According to r²SCAN, the Sc-Mg-Rh compound ScMg₂Rh₃ (P3̄m1, trigonal) has a D(EF) of 0.40 per eV per atom. At the r²SCAN level, ilmenite-type CdGeO₃ shows a C15 of 15.1 GPa.